* transition state of the gas-phase protolysis Ru(Me-amd)2(CO)2 + N2H4 → Ru(Me-amd)(NH2NH)(CO)2 + HMe-amd, singlet path; HMe-amd: N,N'-dimethylacetamidine, Me-amd: N,N'-dimethylacetamidinate: ωB97X-D3(BJ) distance between the Ru and N atoms of the bond being broken 2.13 Å, Mayer bond order for the Ru-N bond being cleaved 0.46, distance between the H and N atoms of the bond being broken 1.37 Å, Mayer bond order for the H-N bond being cleaved 0.50, forming Ru–N bond length 2.12 Å, MBO(Ru···N) for the bond being formed 0.65
* transition state of the gas-phase ligand exchange Ru(Me-amd)2(CO)2 + BCl3 → Ru(Me-amd)Cl(CO)2 + BCl2N(C(CH3)(NCH3))(CH3), singlet path, step 1 of 2; Me-amd: N,N'-dimethylacetamidinate: ωB97X-D3(BJ) r_Ru–N (bond cleaved in the reaction) 2.13 Å, Ru-N MBO (bond broken on reaction) 0.46, r_B–Cl (bond cleaved in the reaction) 1.90 Å, B-Cl MBO (bond broken on reaction) 0.96, r_Ru–Cl (bond formed during the reaction) 2.99 Å, Ru-Cl MBO (bond formed on reaction) 0.25